Within PBE0-D3(BJ), the gas-phase reaction Ti(nPr)(NMe2)3 → Ti(NMe2)3 + nPr is found to have a bond dissociation enthalpy at 298 K of 243.9 kJ/mol and a ΔS$_{rxn}$ at 298 K and 1 bar of 198 J/(mol K). An O atom (neighbours Zn at 1.97 Å (which has 4 O), Zn at 1.98 Å (4 O), In at 2.22 Å (6 O), In at 2.35 Å (5 O); 2.48 Å from the defect) at an O vacancy holding one H (charge +1; as H on metal; the missing O was bonded to 2 In and 1 Zn; nearest metals Zn at 2.1 Å, In at 2.1 Å, In at 2.1 Å, Ga at 3.0 Å and Zn at 3.5 Å) in amorphous InGaZnO$_{4}$ generated with a cooling rate of 3 K/ps was studied in HSE06 ΔSCF on r2SCAN geometries (remark: not checked against measurements; a learned potential made the glass; without the cell's charged background, about 0.2 eV higher per unit of positive charge), where its O 1s binding energy relative to the average for oxygen in the defect-free film equals -0.01 eV. Within r2SCAN ΔSCF on r2SCAN+rVV10 geometries, an N atom (in C2H6N; bonded to 2 C, and to Ti of the surface) of the adsorbed product of the step HfCp(NMe2)3 → Hf(C5H5)(NMe2)2* + NMe2* on bare TiN(100) (coverage 0.86 per nm²) (remark: its lab check passed, but had no case like this; the program warned about the relaxation's electronic state; the product may have lower forms; the hole is probably overscreened in this small cell) is found to have a N 1s core-level binding energy relative to E$_{F}$ (calibrated against one experimental peak) of 398.00 eV, a binding energy offset of the nitrogen 1s photoemission peak from the substrate's own peak of 0.78 eV and a final-state relaxation term in BE(N 1s) − BE(substrate N 1s) of 1.08 eV. cubic ZrC [Fm-3m, cubic] was studied in r2SCAN, where its mean net atomic charge of Zr from Bader (QTAIM) analysis equals 2.00 e and its mean net atomic charge of C from Bader (QTAIM) analysis equals -2.00 e. Within PBEsol on rescaled r2SCAN geometries, a free-standing 0.44 nm diameter [111] nanowire of Ir [Fm-3m] (7 atoms per repeat, in a competing spin state with moments of up to 0.79 μB that sum to 4.16 μB) is found to have a total energy per 7-atom cell referenced to the spin configuration whose moments reach 1.41 μB and add up to 7.34 μB of 0.062 eV. A Br atom (bonded to 2 Ni and Al of the surface) of reacted SiBr4 (split into Br3Si (on Al and Ni) and Br (on Al and Ni)) on clean NiAl(110) (coverage 1.08 per nm²) was studied in RPBE ΔSCF on r2SCAN+rVV10 geometries (remark: not checked against measurements; other products may be lower), where its Br 3d5/2 XPS chemical shift referenced to Br bonded to Si in the free SiBr$_{4}$ molecule after addition of the adsorbate-free surface's work function equals -2.49 eV. O$_{2}$ as a molecular interstitial in an amorphous oxide with cation composition In:Zn = 1:5 (charge 0, as a triplet O2 molecule, with O bonded to In at 2.62 Å, and O bonded to Zn at 2.44 Å) was studied in r2SCAN (remark: a learned potential made the glass), where its d(O–O) equals 1.219 Å, its harmonic wavenumber of the highest localised defect vibration (host immobilised) equals 1438 cm-1 and its mean QTAIM charge of those O atoms equals -0.10 e. Within RPBE, diffusion of molybdenum-site manganese via molybdenum vacancies in bcc Mo (path: the lowest for long-range travel) (remark: a rival form or path lies close; a doubtful electronic state; the same calculation in PBEsol missed its lab check) is found to have a migration volume (positive if pressure raises the barrier) of -0.8 Å³, a rate of change of the diffusion barrier with equibiaxial tensile strain in the (110) plane, lowest value over orientations of -32 meV/%, a biaxial strain sensitivity of the activation energy for migration, (110) plane, tension positive, signed maximum over orientations of 51 meV/%, a lowest (signed) strain coefficient of the migration energy among orientations, under uniaxial tension along [100] of -5 meV/% and a largest (most positive) strain coefficient of the migration energy among orientations, under uniaxial tension along [100] of 12 meV/%. Within rev-vdW-DF2, AlBr$_{3}$ adsorbed at the Al-terminated γ-TiAl(110) surface (remark: this method missed its lab check on binding energies) is found to have a G$_{ads}$ (harmonic), 10 Pa, 200 °C of -0.82 eV, a G$_{ads}$ (harmonic), 10 Pa, 300 °C of -0.56 eV and a G$_{ads}$ (harmonic), 10 Pa, 400 °C of -0.31 eV. Within LAK on r2SCAN geometries, an O atom (neighbours Ga at 1.94 Å (which has 6 O), Ga at 1.98 Å (5 O), Ga at 2.12 Å (4 O), In at 2.20 Å (6 O); 3.1 Å from the defect) at an O vacancy (charge +1; the missing O was bonded to 2 In and 1 Ga; nearest metals Ga at 1.9 Å, In at 2.7 Å, Ga at 3.0 Å, Ga at 3.2 Å and In at 3.2 Å) in indium gallium oxide (amorphous, 1 In per 2 Ga) (remark: a learned potential made the glass; it may ionize in a larger cell; this form is never the stable one in HSE06) is found to have a site-projected s spin magnetisation (PAW sphere) of 0.007 electrons and a p spin population ρ$_{p}$ inside the atom's PAW sphere of 0.056 electrons. The (Au$_{\mathrm{Si}}$ + C$_{\mathrm{i}}$) complex in diamond cubic Si [Fd-3m, cubic] (charge -2, Cs symmetry, local vibrational mode: the 2nd highest of 2) was studied in HSE06 at r2SCAN's lattice, where its ω$_{harm}$ (64-site cell, 1 k-point) equals 708 cm-1. Within BEEF-vdW on rescaled rev-vdW-DF2 geometries, inward diffusion of O at the Si-terminated C54-TiSi2(111) surface (axes a < b < c, the most weakly bound atom of an adsorbed layer of 4.4 O atoms/nm² (3 per cell), with the others left on the surface, from its most stable site on the surface to that up to 2.15 Å deep) (remark: not checked against measurements; the clean surface is partly reconstructed) is found to have an overall classical barrier height (ZPE excluded) of 1.50 eV. Within r2SCAN ΔSCF, an In atom (neighbours O at 2.11, 2.13, 2.15 and 2.25 Å; H at 1.85 Å; nearest metal Ga at 3.20 Å; 1.65 Å from the defect) at an O vacancy holding one H (charge -1; as H on metal; the missing O was bonded to 4 In; nearest metals In at 1.7 Å, In at 2.2 Å, In at 2.3 Å, In at 2.6 Å and In at 3.7 Å) in amorphous In-Ga-Zn-O (In:Ga:Zn = 5:1:6) (remark: not checked against measurements; a learned potential made the glass; it may ionize in a larger cell; metals trap two of the electrons, and in HSE06 such forms are almost never as stable as charge +1; without the cell's charged background, about 0.2 eV higher per unit of positive charge) is found to have an In 3d binding energy relative to the average for indium in the defect-free film of 0.10 eV. Within ωB97M-V/C-PCM//B3LYP-D4, the aqueous oxidation of the Si-H bond of SiH-H on an edge of a ten-atom cage cut from silicon and capped with H, as on a (100) face (a cluster model of silicon) by H2O2 (3 further explicit waters, etchant at 1 mol/L, multistep oxidation) (remark: this method missed its lab check) is found to have a Gibbs free energy barrier at 25 °C (largest rise from the reactants or any preceding minimum) of 142.9 kJ/mol and a log10(k$_{Eyring}$/s⁻¹) per bond at 25 °C with 1 mol/L etchant of -12.2. the Mn⁺ + OAc⁻ ion-pair channel in electron collisions with gas-phase Mn(OAc) was studied in r2SCAN-D4//ωB97X-D3(BJ) (remark: not checked against measurements), where its thermochemical threshold E$_{th}$(0 K) equals 8.01 eV. Within rev-vdW-DF2, the reaction HCOOH* → HCO* + OH* on Ru(10-15) precovered with 0.6 cymene per nm² (1.69 nm² cell, cymene: p-cymene) (remark: this method missed its lab check on clean surfaces' barriers; the search may have missed a lower arrangement of the layer; the clean surface's value is doubtful; the clean surface's cell may differ in width) is found to have a change in apparent activation energy relative to the clean surface, both measured from the gas phase of 0.03 eV. gaseous TiCp(OMe)3 (name: (cyclopentadienyl)trimethoxotitanium) was studied in ωB97M-V//ωB97X-D3(BJ), where its cation relaxation energy (E$_{relaxed}$ − E$_{neutral}$ geometry) equals -0.66 eV. Within HSE06 on r2SCAN+rVV10 geometries, a CuInP$_{2}$S$_{6}$ single layer adopting the CuInP$_{2}$S$_{6}$-type lattice (at +2% biaxial strain, uniform polarization reversal at fixed lattice) (remark: not checked against measurements; not at this method's own saddle) is found to have a switching barrier of 274.48 meV per 10-atom cell. Within PBEsol, adsorbed atomic H on the (100) surface of Cu [Fm-3m] (unreconstructed, with the step along [011], on the vicinal (9 -1 1) surface with terraces 11.4 Å wide, one H per 7.6 Å of step, with H at the step, bonded to 1 Cu of the step's edge and 2 Cu of the step's foot) is found to have a vertical position with respect to the bulk-terminated step edge (positive upward) of -0.47 Å, a lateral offset from the unrelaxed step edge toward the lower terrace of 1.58 Å and a nearest H–Cu separation of 1.70 Å. Ti-doped ZnO (P63mc, 2.78% of Zn sites substituted, 1.2×10²¹ cm⁻³) (periodic array of neutral dopants, at the undoped r2SCAN lattice, no spin-orbit coupling) was studied in TASK on r2SCAN geometries (remark: not checked against measurements; dopant states pin the Fermi level, so the carrier count is an estimate), where its mean energy of the lowest minority-spin Ti d level in the conduction band (above the valence band edge) equals 4.06 eV, its bottom of the lowest minority-spin Ti d level in the conduction band (above the valence band edge) equals 3.98 eV, its top of the lowest minority-spin Ti d level in the conduction band (above the valence band edge) equals 4.11 eV, its filling of the lowest minority-spin Ti d level in the conduction band equals 0.0 % and its share on Ti of the lowest minority-spin Ti d level in the conduction band equals 64 %. Within r2SCAN+rVV10, the (11-20) 180° domain wall in wurtzite ZnO (the armchair inversion boundary, at +1% biaxial strain across the polar axis) (remark: not checked against measurements; small changes of the gap are unreliable) is found to have a calculated bandgap (of a single domain, on the supercell's k-mesh) of 1.2 eV, a calculated bandgap (with the walls, on the supercell's k-mesh) of 1.2 eV, a valence band maximum relative to that of a single domain of 0.03 eV and a conduction-band edge shift relative to a single domain of 0.02 eV. Ru$_{\mathrm{C}}$ in diamond (C) (charge 0, atom: C with 3 C at 1.51 Å and 1 Ru at 1.81 Å, 1.8 Å from the defect) was studied in PBEsol ΔSCF on r2SCAN geometries (remark: such values missed their lab check), where its C 1s core-level shift (CLS) referenced to the ideal bulk crystal equals -1.17 eV. [Ce(HO$_{2}$)$_{3}$(H$_{2}$O)$_{4}$]⁺(aq) (roughly bicapped square antiprismatic, singlet, ligand bound by 3 O and 3 OH, protonated at coordinated O ×3; ligand, in any protonation state: peroxide) was studied in ωB97M-V/SMD//B3LYP-D4 with 12 explicit outer waters, where its intrinsic atomic orbital charge summed over the explicit outer waters equals 0.32 e. Within rev-vdW-DF2, the reaction Cu(hfac)2* → Cu(hfac)* + hfac* on Al-terminated θ-CuAl2(001) precovered with 1.1 hfac per nm² (1.83 nm² cell, hfac: hexafluoroacetylacetonate) (remark: this method missed its lab check on clean surfaces' barriers; the surface itself rearranges; the layer rearranges into a higher form than its reference, and a lower one may exist; only an estimate, as no saddle converged) is found to have an E$_{TS}$ − E$_{IS}$, with the adsorbed reactant as initial state of 0.06 eV.